Simulation summary

N-doped antipolar Pbca Hf0.5Zr0.5O2 (3.12% of anion sites) with charge-compensating vacancies on 1.56% of the O sites, Hf16Zr16O61N2 SQS supercell, one configuration, matched to the polar phase's (111) plane at 0% biaxial strain, own lowest-energy orientation by r2SCAN+rVV10 => volume per cation 33.52 Å3, average in-plane stress (positive = tensile, negative = compressive) 1.1 GPa